Crystal	Symmetry	Theory	Formation enthalpy [eV atom⁻¹]
iron(III) sulfide	R-3c	r²SCAN	-0.37
VRe2O8	P-3m1	vdW-DF2	-2.08